DFT results

When an O vacancy close to the SiO$_{2}$/Al$_{0.25}$Ga$_{0.75}$N interface for the two polar orientations of Al$_{0.25}$Ga$_{0.75}$N (1.0 Å into amorphous SiO$_{2}$ from interface 1 (metal-polar Al$_{0.25}$Ga$_{0.75}$N(0001)/SiO$_{2}$), site bonded to 1 Al and 1 Si) is calculated with TASK (remark: one site in one model; shallow levels aren't counted; includes a wider rearrangement of the stack), the stable charge state at the VBM of Al$_{0.25}$Ga$_{0.75}$N is 2 e and the stable charge state at the CBM of Al$_{0.25}$Ga$_{0.75}$N is 0.00 e.